rhombohedral BeCd3S2Se2 (space group R3m) by DFT-r2SCAN => hole mass (harmonic mean over directions) 0.365 m_e
tetragonal Ta5VPt2 (space group P-4m2), antiferromagnetic order between adjacent (110) planes by DFT-r2SCAN => magnetic moment 0.0 μB/atom
cubic VMnFeGa (space group F-43m), +2.4% uniaxial deformation along [111] by DFT-PBEsol => orbital moment of the most magnetic element 0.026 μB, energy relative to the unstrained cell 6.726 meV/atom, uniaxial stress, positive in tension 7.695 GPa
orthorhombic UH2O4 (space group Cmce), ε_biax = +3% in the (100) plane by DFT-r2SCAN => static dielectric constant 9
tetragonal In3Ga2P5 (space group I-4m2) by DFT-PBEsol => formation energy -0.3 eV/atom
rhombohedral KNbO3 (space group R3m), -2% biaxial strain in the (10-10) plane by GW (G₀W₀@LDA) => theoretical smallest direct gap 4.031 eV
tetragonal W5Rh (space group P4/mmm) by SevenNet-0 (machine-learned potential) => bulk modulus 338 GPa
tetragonal RbMnS2 (space group I-4m2) by SCAN (remark: not the ground state) => volume 25 Å³/atom
half-Heusler TiCoAs by PET-OMat-S (machine-learned potential) => volume 15 Å³/atom
rhombohedral AgAlSe2 (space group R3m) by vdW-DF-cx => formation energy -0.4 eV/atom
rhombohedral Mn2PdNiSb2 (space group R3m), +2% equibiaxial strain in (0001), other strain components zero by DFT-PBEsol => mean distance to the nearest neighbour 2.565 Å, shortest distance from Pd to its first shell of neighbours 2.647 Å, longest distance from Pd to its first shell of neighbours 2.689 Å
rhombohedral Pb5SiC4 (space group R3m) by r²SCAN+rVV10 => theoretical band gap 0.0 eV